First-principles data

Crystal; Symmetry; Case; Theory; Result
WMoO5; No. 38; -; PET-OMat-S (machine-learned potential); compression modulus 176 GPa
TlGeI3; R3m; -0.8% uniaxial strain along [0001]; HSE06@PBE; theoretical band gap E_g 1.25 eV